Calculated properties

formula & space group & method & result \\
\hline
intermetallic SrCa$_{2}$Ni & C2/m & DFT (r2SCAN) & n(Ni 3d) per atom summed over filled states 9.1; occupied Ni 3d band center relative to the Fermi level -1.40 eV \\
bismuth beryllium fluoride (BiBeF$_{5}$) & C2/c & DFT (r2SCAN) & n(Bi 6s) per atom summed over filled states 1.9; DOS-weighted average of E − E$_{VBM}$ over occupied Bi 6s states -7.26 eV; n(Bi 6p) per atom summed over filled states 0.9; DOS-weighted average of E − E$_{VBM}$ over occupied Bi 6p states -4.55 eV; n(F 2p) per atom summed over filled states 5.6; DOS-weighted average of E − E$_{VBM}$ over occupied F 2p states -3.07 eV \\
KH$_{3}$As$_{4}$O$_{12}$ & P1 & DFT (r2SCAN) & n(K 3p) per atom summed over filled states 6.0; DOS-weighted average of E − E$_{VBM}$ over occupied K 3p states -10.19 eV; n(H 1s) per atom summed over filled states 0.3; DOS-weighted average of E − E$_{VBM}$ over occupied H 1s states -6.10 eV; n(As 4s) per atom summed over filled states 0.6; DOS-weighted average of E − E$_{VBM}$ over occupied As 4s states -9.38 eV \\
intermetallic YAgIn$_{3}$ & I4mm & DFT (r2SCAN) & n(In 5p) per atom summed over filled states 2.3; occupied In 5p band center relative to the Fermi level -3.36 eV \\